V_O near the a-SiO2/β-Ga2O3(010) interface, interface 1, depth 1.5 Å into a-SiO2, 2 silicon neighbors by HSE06 (remark: one site in one model) => net spin moment of the cell at charge +2 0.00 μ_B, minimum Si–Si distance across the vacancy (q = +2) 4.72 Å
amorphous indium gallium zinc oxide with an atomic ratio of In:Ga:Zn = 2:3:1, Ga atom (bonded to 5 O at 1.83 to 1.99 Å), non-defective cell, melt-quench realization 5 by LAK on r²SCAN geometries (remark: such values missed their lab check; a learned potential made the glass) => ⁷¹Ga quadrupolar coupling constant C_Q 23.5 MHz
amorphous In-Ga-Zn oxide (In:Ga:Zn = 1:4:1), O atom (bonded to 3 Ga and 1 Zn; 2.77 Å from the defect) at an O vacancy with one H 2.0 Å away (charge -1; as H on metal; the missing O was bonded to 1 In and 2 Ga; the metals nearest to the vacant site are Ga at 1.5 Å, In at 1.6 Å, Ga at 2.3 Å, Ga at 3.3 Å and Zn at 3.6 Å) by r²SCAN (remark: such values missed their lab check; a learned potential made the glass; metals trap two of the electrons, and in HSE06 such forms are almost never as stable as charge +1) => electric quadrupole coupling constant C_Q of the O-17 nucleus -3.35 MHz, EFG tensor asymmetry 0.79
O-site Cl dopant in a-InGaZnO4 (270 K/ps quench), charge +1, as a chloride ion, with Cl bonded to In at 2.52 Å, In at 2.56 Å by r²SCAN (remark: a learned potential made the glass) => highest local vibrational mode frequency of the defect (harmonic, frozen host) 272 cm^-1, Bader charge on that Cl atom -0.63 e
Al3Ti [I4/mmm], free-standing 1.37 nm thick (112) film, D022 structure, 6 atomic layers, 300 K, current along [11-1], by projection on atomic spheres by r²SCAN (remark: magnetic here, unlike the bulk, perhaps spuriously; functionals differ widely on its moments) => fraction of the ballistic conductance carried by layer 1 from the top (Al/Ti) 20.6 %, fraction of the ballistic conductance carried by layer 2 from the top (Al/Ti) 15.9 %, fraction of the ballistic conductance carried by layer 3 from the top (Al/Ti) 13.7 %, fraction of the ballistic conductance carried by layer 4 from the top (Al/Ti) 13.6 %, fraction of the ballistic conductance carried by layer 5 from the top (Al/Ti) 15.7 %, fraction of the ballistic conductance carried by layer 6 from the top (Al/Ti) 20.6 %
splitting of surface-bound H2O into surface-bound OH and one H adatom on Mo(321) with C6H5C2H5 preadsorbed at an areal density of 1.2 nm⁻², 1.67 nm² cell, PhEt: ethylbenzene by rev-vdW-DF2 (remark: not checked against measurements) => reaction energy with each species adsorbed separately -1.74 eV
amorphous indium gallium zinc oxide with an atomic ratio of In:Ga:Zn = 4:1:1, O atom (bonded to 4 In; 2.27 Å from the defect) at an O vacancy (charge +2; the missing O was bonded to 4 In; nearest metals In at 2.0 Å, In at 2.6 Å, In at 2.6 Å, In at 2.7 Å and In at 3.6 Å) by r²SCAN (remark: such values missed their lab check; a learned potential made the glass; includes a lasting rearrangement of the glass; the sign means little, as η is near 1) => electric quadrupole coupling constant C_Q of the O-17 nucleus -1.01 MHz, EFG tensor asymmetry 0.92
adsorbate-free monoclinic WO3(001), reaction AlMe3 → AlMe2* + Me* (dissociative adsorption), periodic surface cell, 1.08 nm² by transition-state theory on RPBE//r²SCAN+rVV10 (remark: r2SCAN+rVV10 missed its lab check on barriers) => log10 r (r in s⁻¹ per free site), from the gas phase at 1 Torr and 200 °C -15.9, log10 r (r in s⁻¹ per free site), from the gas phase at 1 Torr and 300 °C -13.4, log10 r (r in s⁻¹ per free site), from the gas phase at 1 Torr and 400 °C -11.6
(110) surface of germanium with every outermost atom terminated by a single hydrogen atom, etch step (*Ge)(*GeH)2GeH + NF2(g) → (*Ge)(*GeH)2Ge• + NHF2(g) (NF2• taking H), supercell cross-section 1.36 nm² by r²SCAN+rVV10 (remark: not checked against measurements) => adsorption energy E_ads before reaction (negative = exothermic) -0.13 eV, energy of the separated products relative to the separated reactants -0.08 eV, relative energy of the adsorbed product state (separated reactants = 0) -0.33 eV, energy required to desorb the volatile reaction product 0.25 eV
galena (lead sulphide) [Fm-3m], Cr_Pb center by r²SCAN+rVV10 => unpaired-electron count n_unp at a net charge of +1 3, unpaired-electron count n_unp at a net charge of 0 4, on-site magnetic moment of Cr in the +1 charge state, integrated over the PAW sphere 2.82 μ_B, on-site magnetic moment of Cr in the 0 charge state, integrated over the PAW sphere 3.41 μ_B
adsorbate-free buckled-dimer Si(100)-p(2×2) surface, one impact of a neutral 25 eV Ar atom, incident at 55° from the normal, on a line that passes 0.80 Å from Si at the top and 1.31 Å from Si 1.4 Å below the top, slab at 0 K by r²SCAN+rVV10 on r²SCAN geometries (remark: not checked against measurements; not converged with the k-mesh; one trajectory, not a mean) => lasting change in total energy on going from the undisturbed target and free incident particle to the relaxed target plus any departed particles at rest 3.21 eV
Ge–Si scission in SiGe by F⁻(aq) with NH4⁺(aq) (cluster model: GeH(OH)2-SiH3), reactants plus 3 explicit H2O, preformed etchant complex conc. 1 M, associative mechanism by ωB97M-V/SMD//B3LYP-D4 (remark: this method missed its lab check; the change with temperature is unreliable; ωB97M-V's barriers for Ge and SiGe are far above those from measured etch rates) => Gibbs free energy of activation ΔG‡ at 80 °C for the greatest climb from the reactants or any previously reached minimum 148.1 kJ mol⁻¹, log10 of the Eyring rate constant per bond (s⁻¹) at 80 °C and 1 M preassociated etchant -9.0
rhenium cluster (n = 4) on a bare GaN(10-10) substrate, putative global minimum, unreacted with the surface by HSE06+D3(BJ)//r²SCAN+rVV10 (remark: the same calculation in r2SCAN+rVV10 missed its lab check) => binding energy per atom relative to free atoms (positive = bound) 4.56 eV
ordered Hf0.5Zr0.5O2 [Pc], (Al_Zr + Ti_Hf) complex, chemically ordered alloy, most stable configuration at every charge state by HSE06 (remark: the pair may not be bound; the supercell may bias an open shell's anisotropy; a doubtful electronic state; not checked against measurements) => thermodynamic transition level ε(-2/-3) relative to the valence band maximum at a hydrostatic volumetric strain of +1.5% 5.159 eV, Fermi level above E_V at which the stable charge state changes between -2 and -3, with -2% biaxial strain in the (001) plane 5.358 eV, Fermi level above E_V at which the stable charge state changes between -2 and -3, with +2% biaxial strain in the (001) plane 5.176 eV, (-2/-3) charge transition level above the VBM at -1% strain under uniaxial stress along [100] 5.204 eV, (-2/-3) charge transition level above the VBM at +1% strain under uniaxial stress along [100] 5.242 eV
Si2N2O (disilicon dinitride oxide) [Cmc2_1], B_Si center, μ_tot(q = +1) = 2 μB, μ_tot(q = 0) = 1 μB by DD-r²SCAN + one-dimensional multiphonon theory with HSE06 coupling (remark: from an extrapolated curve; such values missed their lab check badly, and real capture can be far faster) => hole capture cross section by direct multiphonon emission at room temperature for the defect in charge state 0 7.1e-15 cm²
alpha-Al2O3 [R-3c], interstitial Ir, in its lowest form at each charge by r²SCAN (remark: not checked against measurements) => lowest diagonal component of the elastic dipole tensor in its principal axes, for charge state +1 and a Fermi level at the valence band edge (positive if it swells the crystal) 20.1 eV, median eigenvalue of P_ij for q = +1 and E_F = E_v (positive = lattice expansion) 26.5 eV, maximum principal elastic dipole, charge +1, E_F − E_VBM = 0 (positive for expansion) 51.5 eV